First-principles data

According to LAK ΔSCF on r2SCAN geometries, an In atom (with a share of the trapped electrons; neighbours O at 2.09, 2.23, 2.38 and 2.40 Å; nearest metal Zn at 2.65 Å; 1.89 Å from the defect) at an O vacancy (charge 0; the missing O was bonded to 1 In, 1 Ga and 2 Zn; nearest metals In at 1.9 Å, Zn at 2.0 Å, Zn at 2.2 Å, Ga at 2.3 Å and Zn at 3.6 Å) in low-density amorphous InGaZnO4 (5.53 g/cm³) (remark: not checked against measurements; a learned potential made the glass) has a core-level In 3d binding-energy shift (relative to its element's mean in the defect-free film) of -0.56 eV.